According to r2SCAN+rVV10, an Al atom (bonded to 3 Cl, and to 2 N of the surface) of intact adsorbed AlCl3 on NH2/NH-terminated β-Si3N4(10-10) with 4.5 NH2 nm⁻² and 4.5 NH nm⁻² (θ = 0.76 nm⁻²) has a minimum bond distance r_min(Al–Cl) of 2.14 angstrom, a d_max(Al–Cl) of 2.26 angstrom, a smallest r(Al–N) to a substrate atom of 2.02 angstrom, a maximum bond length r_max(Al–N_surf) of 2.03 angstrom and a height relative to the topmost heavy atom of the surface before adsorption of 0.9 angstrom.